{"compound": "GaF3(01-12) + 1 GaF3 unit", "system": "reaction Ga(PMe3)* + 3 F* → GaF3(PMe3)(g) at the added Ga atom (originally bonded to 6 F), 2.01 nm² cell", "method": "rev-vdW-DF2//r2SCAN+rVV10", "remark": "not checked against measurements; a state may be metastable", "desorption energy (E_des) of the etch product [eV]": 2.59}
{"compound": "MgZnO2 in space group Pmc2₁ with 3.12% Mo substitution on the Zn sublattice, 6.6×10²⁰ cm⁻³", "system": "ordered alloy, periodic array of neutral dopants, at the undoped r2SCAN lattice, lowest competing form, site symmetry 1", "method": "DFT-r2SCAN", "remark": "not checked against measurements", "energy relative to the favoured configuration with site symmetry 1 [eV]": 0.18, "average bond length around Mo [angstrom]": 2.111, "min. NN distance of Mo [angstrom]": 2.006, "maximum Mo–ligand bond length [angstrom]": 2.292, "Mo off-centering distance [angstrom]": 0.35, "total magnetization per dopant atom [μB]": 3.9}
{"compound": "O vacancy near the interface of orthorhombic Hf0.5Zr0.5O2(100) on amorphous Al2O3", "system": "5.1 Å into the amorphous Al2O3 from interface 1, at a site bonded to 3 Al", "method": "DFT-HSE06", "remark": "one site in one model; this method missed its lab check", "A_iso(27Al) of the atom with the highest spin population, q = +1 [MHz]": 793.8}
{"compound": "aqueous conversion of [Mn(CH2N5)2(H2O)4] (octahedral, sextet, ligand bound by 2 ring N) to [Mn(CH2N5)2(H2O)3] (trigonal bipyramidal, sextet, ligand bound by 2 ring N)", "system": "balanced by liquid water; ligand, in any protonation state: 5-aminotetrazolate", "method": "r2SCAN-D4/SMD//B3LYP-D4 with no outer waters", "remark": "not checked against measurements", "standard Gibbs energy change (ΔG°, 25 °C) [kJ/mol]": 14.8}
{"compound": "cubic GaAs", "system": "iridium substitutional on gallium (IrGa), charge +1, spin 1/2, about C3v symmetry, nucleus: As with 4 Ga at 2.45 to 2.46 Å, 6.14 Å from the atom with the most spin, mean of 3 alike", "method": "DD-PBE0 on HSE06 geometries", "remark": "sensitive to the k-mesh; the isotropic part lacks core polarization", "isotropic hyperfine coupling to arsenic-75 [MHz]": 46.6, "axial component T of the As-75 hyperfine tensor (A∥ = a_iso + 2T) [MHz]": 5.38}
{"compound": "clean β-Si3N4(0001) surface", "system": "C atom (in C11H22HfN3; bonded to 2 C and Hf, and to Si of the surface) of reacted HfCp(NMe2)3 (split into C11H22HfN3 (on N and Si) and H (on N)), coverage 0.67 per nm²", "method": "PBEsol ΔSCF on r2SCAN+rVV10 geometries", "remark": "not checked against measurements; the surface is metastable, as it has a lower form; other products may be lower", "C 1s BE shift from gas-phase CpHf(NMe2)3 (reference atom: C bonded to H, 2 C and Hf) [eV]": -0.15}
{"compound": "m-HfO2", "system": "bromine substitutional on oxygen (BrO), on the 4e site with 3 Hf + 1 O neighbours at a mean 2.19 Å", "method": "r2SCAN with HSE06 band edges", "remark": "an unsure finite-size correction; such peaks were too low in GaN; this method missed its lab check on levels", "peak emission energy Eem for electron capture at charge +3 (if radiative) [eV]": 2.13}
{"compound": "otherwise H-covered Si(001)-2×1", "system": "reaction GeCl3* + H* → GeCl2* + HCl(g) (elimination from an adsorbed fragment; the group's Cl leaves with the other site's H) at the two atoms of one dimer (Si-GeCl3 and Si-H), 2.36 nm² cell", "method": "r2SCAN+rVV10", "remark": "not checked against measurements; the saddle may be that of another motion", "activation energy Ea [eV]": 2.84}
{"compound": "single Ti adatom at an A step (with a square microfacet) of Mg(0001)", "method": "transition-state theory on r2SCAN+rVV10", "remark": "this method missed its lab check on barriers; the search for paths was incomplete; the adatom is metastable, as it's lower once it enters or rearranges the surface; a saddle lies slightly off the traced path", "per-path rate constant for hopping along the foot of the step at 25 °C [s⁻¹]": 2.1e+07, "per-path rate constant for hopping along the foot of the step at 100 °C [s⁻¹]": 2.3e+08, "per-path rate constant for hopping along the foot of the step at 250 °C [s⁻¹]": 3.4e+09, "per-path rate constant for hopping along the foot of the step at 400 °C [s⁻¹]": 1.6e+10}
{"compound": "combined attack of H3PO4 and H3O⁺ on SiF3-OH with Si–O bond breaking in aqueous medium", "system": "3 further explicit waters, etchant at 1 mol/L, its parts already together, associative path", "method": "ωB97M-V/SMD//B3LYP-D4", "remark": "this method missed its lab check", "G(product complex) − G(separated reactants) at 25 °C [kJ/mol]": 35.9}
{"compound": "WF6 adsorbed on bare 4H-SiC(11-20)", "system": "coverage 0.93 per nm², reacted: split into WF4 (on C and Si) and 2 × F (on Si), 2 W-F bonds opened", "method": "RPBE-D3//r2SCAN+rVV10", "remark": "the same calculation in r2SCAN+rVV10 missed its lab check; other products may be lower", "reactive adsorption energy relative to the gas-phase molecule (negative = exothermic) [eV]": -3.82}
{"compound": "alpha-Al2O3", "space_group": "R-3c", "system": "La on Al's site next to a vacancy of O, charge +1, spin 1/2, about C1 symmetry, nucleus: Al with 5 O at 1.81 to 1.96 Å, with the most spin", "method": "DD-PBE0 on HSE06 geometries", "remark": "the isotropic part lacks core polarization", "²⁷Al Fermi contact coupling A_iso [MHz]": 237, "²⁷Al anisotropic hyperfine constant b (A∥ = a + 2b) [MHz]": 18.4}
{"compound": "atomic Al adsorbed on Al-terminated RuAl(100) precovered with 14.9 Al per nm²", "system": "1.07 nm² cell", "method": "optB88-vdW//rev-vdW-DF2", "remark": "the same calculation in rev-vdW-DF2 missed its lab check on clean surfaces; the layer is metastable", "formation energy against Al(s) [eV]": -0.10, "shift in adsorption energy vs. the clean surface (positive if weaker) [eV]": -0.78}
{"compound": "α-cristobalite SiO2(101) surface with a single-silanol density of 4.9 nm⁻²", "system": "reaction O-Ni(dmamp)* + H2O → O-Ni(OH)* + Hdmamp (co-reactant's ligand exchange; following O-H* + Ni(dmamp)2 → O-Ni(dmamp)* + Hdmamp; the grafted Ni is bonded to one O and one OH of the surface; dmamp = 1-dimethylamino-2-methyl-2-propoxo), 1.63 nm² cell", "method": "ωB97M-V//r2SCAN+rVV10", "remark": "r2SCAN+rVV10 missed its lab check on barriers; a lower path may exist; a spin crossing wasn't calculated; the reference surface isn't in its lowest form; the reference surface relaxed to a lower form", "Ea (relative to the adsorbed state) [eV]": 0.52, "reverse reaction barrier relative to the adsorbed product state [eV]": 0.30, "overall kinetic barrier for reaction and desorption (largest cumulative climb between any state and a later one) [eV]": 1.68}
{"compound": "[Cu(C2H2N3)(C2H3N3)(H2O)3]⁺ cation in water", "system": "square pyramidal, doublet, ligand bound by 2 ring N, protonated at ring N; ligand, in any protonation state: 1,2,4-triazole", "method": "B3LYP-D4/C-PCM with no outer waters", "bond length r(O-H) at the H bearing the most positive charge [angstrom]": 0.972, "vibrational zero-point energy [kJ/mol]": 485.7, "CN of Cu": 5}
{"compound": "Si0.5Ge0.5(100)-(2×1), with one H on each dimer atom, then modified (added HF: 2.4 per nm²)", "system": "recoil ejection of SiH2 from the surface, kick along the outward normal to the group SiH2 as a whole, which has 2 Si-Ge bonds to the surface and whose Si lies 2.95 Å below the highest atom, 1.22 nm² cell at 0 K, one trajectory after a recoil of 5.216 eV", "method": "r2SCAN molecular dynamics", "normal component of the SiH2 kinetic energy after 10.3 fs [eV]": 4.19, "normal component of the SiH2 kinetic energy after 20.8 fs [eV]": 2.59, "normal component of the SiH2 kinetic energy after 34.3 fs [eV]": 1.23, "normal component of the SiH2 kinetic energy after 55.3 fs [eV]": 0.63, "normal component of the SiH2 kinetic energy after 83.8 fs [eV]": 0.40, "normal component of the SiH2 kinetic energy after 115.3 fs [eV]": 0.41}
{"compound": "fluorinated anatase TiO2(101), with 5.2 terminal F and 5.2 bridging F per nm²", "system": "etch step *TiF2 + *O + HF(g) + H2O(g) → *TiF2-F + *O-H + H2O(g), where F is shared with Ti (HF splitting its H-F bond over TiF2 and O, with H2O as the proton's relay), 1.16 nm² cell", "method": "r2SCAN+rVV10", "product-state length of the new Ti-F bond [angstrom]": 2.00, "product-state length of the new O-H bond [angstrom]": 0.97}
{"compound": "amorphous In-Zn mixed oxide with a molar In-to-Zn ratio of 1:5", "system": "O atom (bonded to 5 Zn at 1.97 to 2.46 Å), defect-free, quenched sample 4", "method": "DFT-r2SCAN", "remark": "such values missed their lab check; a learned potential made the glass", "¹⁷O NMR quadrupolar coupling parameter C_Q [MHz]": 1.83, "asymmetry parameter of the nuclear quadrupole interaction": 0.83}
{"compound": "the gas-phase oxidative addition RuCl2(CO)2 + CH3OH → RuH(CH3O)Cl2(CO)2", "method": "transition-state theory with Eckart tunneling on CCSD(T)//ωB97X-D3(BJ)", "remark": "the same calculation in ωB97M-V missed its lab check on rates; may be far slower at low pressure; the pair may be trapped as a complex; its basis overbinds saddles with such heavy atoms, so the barrier is probably too low", "log₁₀[k∞(100 °C)/(cm³ molec⁻¹ s⁻¹)]": -30.1, "log₁₀[k∞(200 °C)/(cm³ molec⁻¹ s⁻¹)]": -26.8, "log₁₀[k∞(300 °C)/(cm³ molec⁻¹ s⁻¹)]": -24.5, "log₁₀[k∞(400 °C)/(cm³ molec⁻¹ s⁻¹)]": -22.9}
{"compound": "amorphous Ga-Zn mixed oxide with a molar Ga-to-Zn ratio of 1:2", "system": "O atom (neighbours Ga at 1.85 Å (which has 4 O), Ga at 1.90 Å (4 O), Zn at 1.94 Å (4 O); 2.88 Å from the defect) at an O vacancy (charge +2; the missing O was bonded to 1 Ga and 3 Zn; nearest metals Zn at 2.1 Å, Ga at 2.3 Å, Zn at 2.5 Å, Zn at 2.7 Å and Zn at 2.9 Å), 1 eV broadening, energy scale calibrated to ZnO's measured peak", "method": "r2SCAN with a full core hole", "remark": "not checked against measurements; a learned potential made the glass; includes a lasting rearrangement of the glass", "O K-edge absorption cross section at the 1st of 2 peaks [Mb]": 1.55, "σ_abs at O K-edge peak 2 of 2 [Mb]": 0.70}
{"compound": "Al,F-codoped polar orthorhombic Hf0.5Zr0.5O2 (Pca2₁) with Al on 6.25% of cation sites and F on 3.12% of anion sites", "system": "stress-free, one quasi-random Hf15Zr15Al2O62F2 cell, uniform polarization reversal through the tetragonal structure", "method": "DFT-PBEsol", "remark": "not checked against measurements; the tetragonal structure is distorted", "energy barrier for polarization reversal [meV per formula unit]": 56.5, "energy of the polarization-reversed state with respect to the starting state, for a fixed dopant arrangement [meV per formula unit]": 21.4, "switched charge density along c divided by two (Ps) [μC/cm2]": 48.4}
{"compound": "the gas-phase protolysis TaCp(CO)4 + PH3 → Ta(PH2)(CO)4 + CpH", "method": "PW6B95-D3(BJ)//ωB97X-D3(BJ)", "remark": "the same calculation in ωB97M-V missed its lab check on activation energies; the saddle lies below the separated products", "enthalpic barrier at 298 K from infinitely separated reactants along the singlet reaction path [kJ/mol]": 202.8}
{"compound": "orthorhombic TiSi", "space_group": "Pnma", "system": "vacancy-mediated beryllium diffusion, on Si's site, paired with a vacancy of Si, axes b < c < a", "method": "DFT-r2SCAN", "remark": "not checked against measurements", "Eb(solute–vacancy), with Eb > 0 for attraction [eV]": -0.06}
{"compound": "amorphous indium gallium zinc oxide with an atomic ratio of In:Ga:Zn = 1:1:2", "system": "O atom (bonded to 1 In, 1 Ga and 2 Zn; 3.57 Å from the defect) at an O vacancy (charge +2; the missing O was bonded to 2 In and 2 Zn; nearest metals Zn at 2.3 Å, In at 2.3 Å, In at 2.3 Å, Zn at 2.8 Å and Zn at 3.2 Å)", "method": "DFT-r2SCAN", "remark": "not checked against measurements; a learned potential made the glass; without the cell's charged background, about 0.2 eV higher per unit of positive charge; with the core hole its sign may differ", "ΔEB(O 1s, initial state) with respect to the pristine-film O average [eV]": 0.36, "initial-state oxygen 1s core-electron binding energy minus that of the same atom without the defect [eV]": 0.29}
{"compound": "hexagonal Ti2AlN", "space_group": "P6_3/mmc", "system": "vacancy-mediated tantalum diffusion, on Al's site, paired with a vacancy of Al", "method": "optB86b-vdW on r2SCAN geometries", "remark": "not checked against measurements", "Eb(solute–vacancy), with Eb > 0 for attraction [eV]": 0.01}
{"compound": "a-HfAl2O5", "system": "one triplet O2 molecule, at one cell's bottleneck, in a ring of 3 Al, 1 Hf and 4 O atoms, centred 1.84 Å from the nearest atom of the undisturbed glass, closest contact O to O 2.11 Å", "method": "rev-vdW-DF2 on r2SCAN+rVV10 geometries", "remark": "not checked against measurements; a learned potential made the glass; bonds of the glass change; the search can miss sites where the gas takes an electron or reacts; for the intact gas, which may also react with the glass; the gas is partly an ion, which semilocal DFT favours; some of the gas's spin passes to the glass; another electronic state may be lower; a lower path may be missing", "bottleneck energy of the easiest permeation path through the glass, relative to the permeant in vacuum [eV]": 3.20, "diffusion barrier (highest point on the lowest-barrier path through the glass, relative to the lowest-energy site) [eV]": 2.46}
{"compound": "N* on Al-terminated NiAl(100) (* = surface-bound atom)", "method": "RPBE//rev-vdW-DF2", "remark": "the same calculation in rev-vdW-DF2 missed its lab check", "formation energy referenced to gas-phase NH3 and H2 [eV]": -0.23}
{"compound": "bare wurtzite ZnO(10-10)", "system": "S atom (bonded to H and C, and to Zn of the surface) of intact adsorbed EtSH, coverage 0.75 per nm²", "method": "r2SCAN on r2SCAN+rVV10 geometries", "remark": "at best metastable, as a reacted form is lower", "S Bader charge (ground state) [e]": -0.01, "Q_Bader of S (final state, incl. core-hole charge) [e]": -0.03, "ΔN_Bader of the adsorbate (core-hole state minus ground state, overestimates charge transfer)": 0.25}
{"compound": "amorphous In-Ga-Zn oxide (In:Ga:Zn = 1:4:1)", "system": "O atom (neighbours Ga at 1.81 Å (which has 4 O), Zn at 1.88 Å (4 O), Zn at 2.05 Å (4 O); 2.63 Å from the defect) at an O vacancy (charge +2; the missing O was bonded to 2 In and 1 Ga; nearest metals In at 2.3 Å, Ga at 2.7 Å, In at 2.8 Å, Ga at 3.1 Å and Ga at 3.3 Å)", "method": "HSE06 on r2SCAN geometries", "remark": "such values missed their lab check; a learned potential made the glass", "¹⁷O NMR quadrupolar coupling parameter C_Q [MHz]": -5.31, "asymmetry parameter of the nuclear quadrupole interaction": 0.71}
{"compound": "thermal MoSi2 ALD (Mo(C6H6)2 → SiH4) on the Si-terminated (10-11) face of hexagonal-phase MoSi2", "system": "doses: 10 Pa for 2 s then 100 Pa for 10 s, with 5 s purges", "method": "a mean-field microkinetic model on RPBE//rev-vdW-DF2 (worse than guessing on published processes)", "remark": "this model missed its lab check; the model has no sink for the precursor's carbon, so any that stays limits growth; no growth of MoSi2; that may be false, as this functional puts deposition too far uphill", "net growth per cycle of molybdenum at a deposition temperature of 400 °C [atoms/nm²]": 0.00, "net growth per cycle of silicon at a deposition temperature of 400 °C [atoms/nm²]": 0.00}
{"compound": "silicon-doped anatase TiO2 (I41/amd), 3.12% Ti-site substitution, 9.1×10²⁰ cm⁻³", "system": "periodic array of neutral dopants, at the undoped r2SCAN lattice, no spin-orbit coupling", "method": "TASK on r2SCAN geometries", "remark": "not checked against measurements", "host-band free-carrier count per dopant": 0.00}
{"compound": "amorphous In-Ga-Zn oxide (In:Ga:Zn = 10:1:1)", "system": "O atom (bonded to 3 In at 2.11 to 2.26 Å), defect-free, quenched sample 6", "method": "DFT-r2SCAN", "remark": "such values missed their lab check; a learned potential made the glass; the sign means little, as η is near 1", "¹⁷O NMR quadrupolar coupling parameter C_Q [MHz]": 2.12, "asymmetry parameter of the nuclear quadrupole interaction": 0.96}